Computed values

HfRuRhIn in F-43m / WC / density of states within about 0.2 eV of the Fermi level 0.124 states/eV per atom
CrB-type YGe in Cmcm / MS-B86bl / density of states within about 0.2 eV of the Fermi level 0.480 states/eV per atom / mean Fermi velocity 4.788 10⁵ m/s
NbAuLi in Cmme / HISS / density of states within about 0.2 eV of the Fermi level 0.292 states/eV per atom
MnFe$_{2}$Co$_{3}$ in P4/mmm, (110) biaxial strain, ε = -2.4% / HISS / density of states within about 0.2 eV of the Fermi level 0.173 states/eV per atom / spin polarisation near the Fermi level 8.56 % / largest spin moment on one atom 3.785 μB / energy relative to the unstrained cell 15.50 meV/atom / mean in-plane stress, positive in tension -9.553 GPa
AuZn in P2$_{1}$3 / DFT (LDA) (remark: doubtful: the k-mesh, or the interpolation on it, may be too coarse) / density of states within about 0.2 eV of the Fermi level 0.229 states/eV per atom
TiCu$_{2}$ in P6/mmm, at the lattice parameters of TiAg$_{2}$ / MS2 / density of states within about 0.2 eV of the Fermi level 0.935 states/eV per atom / mean Fermi velocity 3.421 10⁵ m/s
Nb$_{3}$Ru in Pm-3n / SCAN+rVV10 / density of states within about 0.2 eV of the Fermi level 0.656 states/eV per atom / energy relative to the P4/mmm structure -1.70 meV/atom
Ni$_{2}$ScGe$_{2}$ in I4/mmm / DFT (PBEsol) / density of states within about 0.2 eV of the Fermi level 0.785 states/eV per atom / shear modulus (Hill average) 44.11 GPa / Young's modulus (Hill average) 119.5 GPa / elastic constant C11 183.0 GPa / elastic constant C12 83.65 GPa / elastic constant C13 127.3 GPa